Calculated properties

Formula; Space group; Functional; Formation enthalpy [eV per atom]
sodium thorium antimonide (Na2ThSb2); P-3m1; PET-OMat-S (machine-learned potential); -0.61